SnCuCa (space group P31m), V_Sn^0 center, 27 atoms/cell by PBEsol → density of states within about 0.4 eV of the Fermi level 0.514 states/eV per atom
Ca3Pd2In3Ge (space group P31m) by HSE06 → density of states within about 0.4 eV of the Fermi level 0.326 states/eV per atom